Computed values

Compound	Symmetry	Method	Remark	Mixing energy relative to ZrAgGe$_2$ and ZrAgSi$_2$ in the P4/nmm structure [meV atom⁻¹]
tetragonal Zr$_2$Ag$_2$Si$_3$Ge	P-4m2, no. 115	SOGGA	doubtful: it includes the strain energy of another functional's geometry	8.358